Computed values

ωB97M-V//ωB97X-D3(BJ) gives the gas-phase dissociation MoCp2Cl → MoCpCl + Cp (remark: not checked against measurements) a bond cleavage energy at 0 K of 3.62 eV.

r²SCAN-D4//ωB97X-D3(BJ) predicts that the reaction RuI3(g) → RuI2(g) + I(g) (remark: not checked against measurements) has a bond cleavage energy at 0 K of 1.96 eV.

ωB97M-V//ωB97X-D3(BJ) gives the reaction RuO4(g) → RuO3(g) + O(g) (remark: not checked against measurements; unsure, as CCSD(T) disagrees) a bond cleavage energy at 0 K of 3.26 eV.

PBE0-D3(BJ)//ωB97X-D3(BJ) predicts that the gas-phase dissociation IrCp(CNMe) → IrCp + CNMe (CNMe: methyl isocyanide) (remark: not checked against measurements; a ground state's spin is unsure) has a bond cleavage energy at 0 K of 3.10 eV.

PBE0-D3(BJ)//ωB97X-D3(BJ) predicts that the reaction ZnH(NH2)(g) → Zn(NH2)(g) + H(g) (remark: not checked against measurements) has a bond cleavage energy at 0 K of 3.33 eV.

r²SCAN-D4//ωB97X-D3(BJ) predicts that the gas-phase dissociation SnHI2 → SnHI + I (remark: not checked against measurements) has a bond cleavage energy at 0 K of 1.55 eV.

B2GP-PLYP-D3(BJ)//ωB97X-D3(BJ) gives the gas-phase dissociation HfEt(NMe2)2 → Hf(NMe2)2 + C2H5 (remark: not checked against measurements) a bond cleavage energy at 0 K of 2.68 eV.

ωB97M-V//ωB97X-D3(BJ) gives the gas-phase dissociation HfCp(NMe2)3 → HfCp(NMe2)2 + NMe2 (remark: not checked against measurements) a bond cleavage energy at 0 K of 3.92 eV.

PBE0-D3(BJ)//ωB97X-D3(BJ) gives the reaction TiFCl2(g) → TiCl2(g) + F(g) (remark: not checked against measurements) a bond cleavage energy at 0 K of 5.95 eV.

ωB97M-V//ωB97X-D3(BJ) gives the gas-phase dissociation BF3(NHMe2) → BF2(NHMe2) + F (remark: not checked against measurements) a bond cleavage energy at 0 K of 7.45 eV.

CCSD(T)//ωB97X-D3(BJ) gives the gas-phase dissociation AlF2(NH2) → AlF2 + NH2 (remark: not checked against measurements) a bond cleavage energy at 0 K of 4.62 eV.

B2GP-PLYP-D3(BJ)//ωB97X-D3(BJ) predicts that the reaction NiHCl(g) → NiH(g) + Cl(g) (remark: not checked against measurements; spin-contaminated) has a bond cleavage energy at 0 K of 3.77 eV.

B2GP-PLYP-D3(BJ)//ωB97X-D3(BJ) predicts that the gas-phase dissociation RhCp(CO)(NCMe) → RhCp(NCMe) + CO (NCMe: acetonitrile) (remark: not checked against measurements) has a bond cleavage energy at 0 K of 2.57 eV.

r²SCAN-D4//ωB97X-D3(BJ) gives the gas-phase dissociation BMe2(AsH3) → BMe(AsH3) + CH3 (remark: not checked against measurements; a ground state's spin is unsure; the neutral has a lower form) a bond cleavage energy at 0 K of 3.80 eV.

ωB97M-V//ωB97X-D3(BJ) predicts that the gas-phase dissociation InMeCl2 → InCl2 + CH3 (remark: not checked against measurements) has a bond cleavage energy at 0 K of 2.71 eV.

PBE0-D3(BJ)//ωB97X-D3(BJ) gives the reaction SiF2ClBr(g) → SiFClBr(g) + F(g) (remark: not checked against measurements) a bond cleavage energy at 0 K of 6.41 eV.

PBE0-D3(BJ)//ωB97X-D3(BJ) gives the reaction TaOF2(g) → TaF2(g) + O(g) (remark: not checked against measurements; a ground state's spin is unsure) a bond cleavage energy at 0 K of 7.80 eV.

ωB97M-V//ωB97X-D3(BJ) gives the gas-phase dissociation TaF4(OSiMe3) → TaF3(OSiMe3) + F (remark: not checked against measurements) a bond cleavage energy at 0 K of 6.11 eV.

PBE0-D3(BJ)//ωB97X-D3(BJ) gives the gas-phase dissociation AlEt2Cl → AlEtCl + C2H5 (remark: not checked against measurements) a bond cleavage energy at 0 K of 3.09 eV.

B2GP-PLYP-D3(BJ)//ωB97X-D3(BJ) gives the gas-phase dissociation Zn(Me-amd) → Zn + Me-amd (Me-amd: N,N'-dimethylacetamidinato) (remark: not checked against measurements) a bond cleavage energy at 0 K of 1.31 eV.

CCSD(T)//ωB97X-D3(BJ) gives the dissociation of gaseous TaCl2(NH2) into TaCl2 and NH2 (remark: not checked against measurements; a ground state's spin is unsure) a bond cleavage energy at 0 K of 4.39 eV.

PBE0-D3(BJ)//ωB97X-D3(BJ) gives the reaction POF(g) → PF(g) + O(g) (remark: not checked against measurements) a bond cleavage energy at 0 K of 6.77 eV.

B2GP-PLYP-D3(BJ)//ωB97X-D3(BJ) gives the gas-phase dissociation B(O)Me → BO + CH3 (remark: not checked against measurements) a bond cleavage energy at 0 K of 4.84 eV.

B2GP-PLYP-D3(BJ)//ωB97X-D3(BJ) predicts that the reaction BCl2(PH3)(g) → BCl(PH3)(g) + Cl(g) (remark: not checked against measurements; a ground state's spin is unsure; a ligand is only loosely held, with no true bond) has a bond cleavage energy at 0 K of 4.35 eV.